DFT results

crystal  method  ΔE vs. initial structure [eV]
Si: silicon with 2 Si and 1 Sn added, structure 6eb761  Ours   (PBEsol)  -0.91
MoSe2: monolayer MoSe2 with 3 H added and 2 Se removed, structure b307d4  Ours   (PBEsol)  0.65
HfO2: monoclinic HfO2 with 2 O added, in charge state −2, structure b8ed65  Ours   (PBEsol)  -0.26
Cu: the Cu(111) surface with 3 O added, structure f0ddbc  Ours   (PBEsol)  -3.01